HSE predicts that an N atom (bonded to 1 Si at 1.84 Å, 1 Al at 1.91 Å and 2 Ga at 1.98 to 2.06 Å; 5.1 Å from the defect's centre; 0.7 Å into the Al0.25Ga0.75N from the interface at the N face (000-1) of Al0.25Ga0.75N) at an N vacancy (charge +3; 1.8 Å into the amorphous Si3N4 from the interface at the N face (000-1) of Al0.25Ga0.75N) in a stack of Al0.25Ga0.75N with Si3N4 films on its polar faces (remark: one small model of the interface) has an IAO partial charge on N in the ground state of -0.94 e. HSE gives an N atom (bonded to 1 H at 1.01 Å and 2 Si at 1.69 to 1.70 Å; 4.4 Å into the amorphous Si3N4 from the interface) in a stack of Si3N4 on (001) silicon (remark: one small model of the interface) an IAO partial charge on N in the ground state of -1.05 e. HSE gives an N atom (bonded to 1 H at 1.01 Å and 2 Si at 1.71 Å; 0.4 Å into the amorphous Si3N4 from the interface) in a stack of SiO2/Si3N4 stack (remark: one small model of the interface) an IAO partial charge on N in the ground state of -1.03 e. HSE predicts that an N atom (bonded to 2 Si at 1.61 to 1.64 Å with an angle of 142°; 2.7 Å from the defect's centre; 3.5 Å into the amorphous Si3N4 from the interface at the Ga face (0001) of GaN) at an N vacancy (charge 0; spin moment 1 μB; 5.1 Å into the amorphous Si3N4 from the interface at the Ga face (0001) of GaN) in a stack of GaN with Si3N4 films on its polar faces (remark: one small model of the interface; includes a wider rearrangement of the stack; atoms move off their sites) has an IAO partial charge on N in the ground state of -1.18 e. HSE predicts that an added N atom (bonded to 1 N at 1.51 Å, 1 Ga at 1.86 Å, 1 Zn at 1.99 Å and 1 Hf at 2.09 Å; 0.5 Å into the amorphous InGaZn4O7 from the interface) at an O vacancy with 2 N in place of 2 O beside it (charge +2; 0.8 Å into the amorphous InGaZn4O7 from the interface) in a stack of amorphous HfO2 on amorphous InGaZn4O7 (remark: one small model of the interface; includes a wider rearrangement of the stack; atoms move off their sites) has an IAO partial charge on N in the ground state of -0.79 e. HSE predicts that an added N atom (bonded to 1 Zn at 1.93 Å, 1 Ga at 1.94 Å and 2 Al at 1.95 to 2.03 Å; 1.2 Å into the amorphous Al2O3 from the interface) at an O vacancy with 2 N in place of 2 O beside it (charge 0; 1.3 Å into the amorphous Al2O3 from the interface) in a stack of amorphous Al2O3/amorphous InGaZn4O7 heterostructure (remark: one small model of the interface; includes a wider rearrangement of the stack; atoms move off their sites) has an IAO partial charge on N in the ground state of -1.13 e. HSE06 on HSE06+D3(BJ) geometries gives an N atom (bonded to 3 B at 1.44 Å; 5.1 Å into the h-BN from the interface) in a stack of h-BN on monolayer MoS2 (remark: one small model of the interface) an IAO partial charge on N in the ground state of -0.46 e. HSE predicts that an N atom (bonded to 1 H at 1.05 Å and 3 Si at 1.84 to 1.89 Å; bonded to the added H; 0.1 Å into the amorphous Si4O5N2 from the interface) at interstitial H (charge +1; at the interface) in a stack of Si4O5N2 on Si(001) (remark: one small model of the interface) has an IAO partial charge on N in the ground state of -0.89 e. HSE gives an N atom (bonded to 2 Al at 1.91 Å and 2 Ga at 1.97 Å; 1.0 Å into the Al0.5Ga0.5N from the interface at the Ga face (0001) of GaN) in a stack of pseudomorphic Al0.5Ga0.5N/GaN(0001) (remark: one small model of the interface; the alloy is an ordered stand-in) an IAO partial charge on N in the ground state of -0.96 e.